formula	space group	system	theory	remark	substitution energy [eV]
rhombohedral cadmium mercury oxide (Cd2HgO3)	R-3m, no. 166	thallium substituting for cadmium, 1 in 8	SevenNet-0 (machine-learned potential)	-	0.70
monoclinic AgGaSTe	Cc, no. 9	zinc substituting for gallium, 1 in 8	optB88-vdW	doubtful: it includes the strain energy of another functional's geometry	0.56
tetragonal ordered In0.25Ga0.5Al0.25P	I-4, no. 82	silicon substituting for phosphorus, 1 in 16	PET-OMat-S (machine-learned potential)	-	1.68
orthorhombic Y-Ru-Ga compound Y5Ru2Ga	Fmmm, no. 69	zinc substituting for gallium, 1 in 4	DFT-HSE06	-	0.66
TaWMo2C4	P3m1	P substituting for C (next to 3 Ta and 3 W), 1 in 16	DFT-PBEsol	-	0.49
orthorhombic Cd2S3Se3Zn4	Pmm2, no. 25	bismuth substituting for selenium (site 2 of 3), 1 in 6	DFT-r2SCAN	doubtful	3.00
cubic calcium copper iridium oxide (CaCu3Ir4O12)	Im-3, no. 204	silver substituting for copper, 1 in 6	r²SCAN+rVV10	doubtful: it includes the strain energy of another functional's geometry	1.46
rhombohedral Ti-Ni compound Ti3Ni4	R-3, no. 148	iron substituting for nickel (8-fold site), 1 in 16	DFT (LDA)	doubtful: it includes the strain energy of another functional's geometry	-0.15
GaAl3As4	I-42m	Sn substituting for Al (site 1 of 2), 1 in 15	WC	doubtful: it includes the strain energy of another functional's geometry	1.58
MgCd6Te7	Cm	Zn substituting for Cd (site 3 of 3), 1 in 12	vdW-DF2	doubtful: it includes the strain energy of another functional's geometry	-0.04
InSb-IV	Cmcm, no. 63	titanium substituting for indium (site 1 of 2), 1 in 12	PET-OMAD-S (machine-learned potential)	-	0.17
Ca6PtO8	Fm-3m	N substituting for O (6-fold site), 1 in 32	SevenNet-0 (machine-learned potential)	-	4.93
CsCl-type RuTi	-	yttrium substituting for titanium, 1 in 16	BEEF-vdW	doubtful: it includes the strain energy of another functional's geometry	1.57
monoclinic ordered ZnS0.5Se0.25Te0.25	Pm, no. 6	arsenic substituting for sulfur (site 1 of 2), under -2.4% of biaxial strain in the (001) plane ({10-10} on the underlying hexagonal axes), 1 in 8	N12	doubtful: it includes the strain energy of another functional's geometry	1.98
YRhAuAg	Pmmm	Hg substituting for Au, 1 in 8	DFT-r2SCAN	-	1.01
trigonal magnesium cadmium sulfide (MgCd2S3)	P3m1, no. 156	gallium substituting for cadmium (site 4 of 4), 1 in 12	AM05	doubtful: it includes the strain energy of another functional's geometry	0.83